DFT results

* CH2OH adsorbed on a (0001) ruthenium surface already carrying 1.9 ethylcyclopentadienyl ligands per square nanometer, periodic surface cell of 1.59 square nanometres: r2SCAN+rVV10//rev-vdW-DF2 (remark: the same calculation in rev-vdW-DF2 missed its lab check on clean surfaces; the clean surface's cell may differ in width) change in adsorption energy from the clean surface (positive if weaker) 0.14 eV